First-principles data

1. a single Mo adatom on Cu(100) with W in a quarter of its top layer: RPBE (remark: not checked against measurements; a lower site may have been missed; the adatom is metastable, as it's lower once it enters or rearranges the surface; it may sink or react before it hops; the adatom is partly embedded, or the surface buckles under it; probably depends on the cell's size; the added element's arrangement is assumed) adatom migration barrier for hopping in the most favourable direction 0.493 eV
2. OH-terminated α-cristobalite SiO2(101) with 4.9 single Si-OH groups per nm², band of the Si-O stretch of OH bonded to Si (mixed with the bend of OH bonded to Si; the lower in wavenumber of 2 such; one mode per cell) at the reacting site after the step Hf-O-H* + SiH3(NiPr2) → Hf-O-SiH3* + HNiPr2 (earlier: HfCl4 binds at O-H and loses Cl as HCl, then H2O replaces the grafted group's Cl with OH, releasing HCl (three times)), 1.6 nm² surface cell: r2SCAN+rVV10 (remark: the product may have lower forms) mean internuclear distance r of the bonds taking part in the stretch 1.615 angstrom, longitudinal Cartesian force constant between the bonded atoms 27.9 eV/Å², share of the assigned vibration in the band 42 %
3. amorphous InGa3Zn2O8 capped with amorphous HfO2, O atom (bonded to 1 Ga at 1.86 Å, 1 Hf at 2.08 Å and 1 In at 2.12 Å; 2.1 Å from the defect's centre; 1.8 Å into the amorphous InGa3Zn2O8 from the interface) at a Ga vacancy with added 3 H (charge +3; spin moment 1 μB; 2.4 Å into the amorphous InGa3Zn2O8 from the interface) in a stack: HSE06 hybrid DFT (remark: one small model of the interface; includes a wider rearrangement of the stack; an unsure alignment; atoms move off their sites) oxygen partial atomic charge (IAO scheme, ground state) -0.77 e
4. α-AlF3(11-20) surface, ligand transfer F* + AlCl(CH3)2 → Cl* + AlF(CH3)2, which hands Cl to a top Al atom (originally bonded to 5 F), 1.39 nm² supercell: rev-vdW-DF2//r2SCAN+rVV10 (remark: not checked against measurements) adsorption energy of the unreacted molecule (negative = exothermic) -1.71 eV, energy of the separated products relative to the separated reactants 0.04 eV, ΔE_rxn (separated reactants → adsorbed products, before desorption) -1.74 eV, E_des of the gaseous product 1.78 eV